- YFe2GeP [I4mm]: HSE06 hybrid DFT density of states N(E) averaged over approximately E<sub>F</sub> ± 0.2 eV 0.326 states/eV per atom